First-principles data

La2Au3AgAl4 [P-4m2], neutral Au-on-Al antisite (site 2 of 3), 30-atom cell, from the pure elements by PBEsol => defect formation energy 0.88 eV
L12 Ni₃Ge, antimony-on-nickel substitution, 16.7% Sb by HISS => density of states within about 0.4 eV of the Fermi level 0.360 states/eV per atom
Rb₂PdO₂ [Immm], (010) facet, 6.1 Å film by MS0 => computed band gap 0.24 eV
GaAl4AsSb4 [Imm2], (100) surface, 4.3 Å film by r2SCAN => ionization potential 5.44 eV
Cd₃SSeTe [P6₃mc], (101̄0) facet, 3.8 Å film by PBEsol => computed band gap 1.46 eV
CaYAgS₃ [P2₁/m] by HSE06 => shortest distance between two atoms 2.492 Å
Sn₂Ge₂Si₉C [Cm] by PBEsol => computed band gap 0.00 eV
ordered ZrS₀.₅Se₁.₂₅Te₀.₂₅ [P3m1] by r2SCAN => density of states within about 0.4 eV of the Fermi level 0.167 states/eV per atom
FeNiB₂ [P2₁/m], (010) facet, 4.5 Å film by MACE-MPA-0 (machine-learned potential) => surface energy 2.46 J/m²
Pb2Sn3HgTe6 [P-1], neutral Sn-on-Te antisite (next to 2 Hg, 1 Pb and 3 Sn), 36-atom cell, from the pure elements by r2SCAN => defect formation energy 0.84 eV
Mg₃Al₂Pb₁₀S₁₅ [Cm], far pair by HSE06 (remark: doubtful: it includes the strain energy of another functional's geometry) => interaction energy of the pair (negative for attraction) -0.147 eV
CoPS (cobalt phosphosulfide) [Pca2₁], (100) facet, 8.0 Å film by r2SCAN => surface energy 1.34 J/m²
TaWSe2Te2 [P3m1], neutral Te vacancy (site 3 of 4), 36-atom cell, from the pure elements by r2SCAN-L (remark: doubtful: it includes the strain energy of another functional's geometry) => defect formation energy 2.31 eV
Ga₂GeTe [I4̄2d], (110) facet, 16.8 Å film by r2SCAN => computed band gap 0.82 eV
ordered In₀.₂₅Ga₀.₇₅Se [Pmm2], iodine-on-selenium substitution (site 2 of 4), 1 in 16 by r2SCAN+D3(BJ) => substitution energy 1.53 eV
Cd5S2Te3 [Imm2], (100) surface, 8.8 Å film by r2SCAN => ionization potential 5.82 eV
Hf₃Rh₄In [R3̄m], neutral hafnium antisite on the rhodium site (8-fold site), 32-atom cell, from the pure elements by HSE06 (remark: doubtful: it includes the strain energy of another functional's geometry) => defect formation energy 3.42 eV
ordered In₀.₂Ga₀.₈As₀.₄Sb₀.₆ [R3m] by r2SCAN => lattice constant a 4.271 Å, lattice constant c 52.31 Å
Sc₃Co₂RhPt₆ [C2/m] by PBEsol => mean distance from Rh to its 12 nearest neighbours 2.760 Å, mean distance from Co to its 12 nearest neighbours 2.748 Å
Co₂ZnSn₄ [R3̄m], (101̄1) facet, 3.6 Å film by HISS (remark: doubtful: it includes the strain energy of another functional's geometry) => surface energy 0.99 J/m²
Ca2MnSnSe4 [P2/m] by PBEsol => computed widest gap near the Fermi level 0.483 eV, computed gap between filled and empty levels 0.483 eV
ScPd₂In₂ [P3̄m1], (0001) facet, 10.9 Å film by PBEsol => work function 4.04 eV
La₅Ru₃Al₂ [I2₁3], manganese-on-ruthenium substitution, 1 in 12 by r2SCAN (remark: doubtful) => net spin moment of the cell 0.982 μB
V₃CrSe₈ [R3̄m], nanosheet, 1 layer by r2SCAN+rVV10 => mean distance to the nearest neighbour 2.489 Å, height between the outermost atoms 3.061 Å, lattice constant a 6.841 Å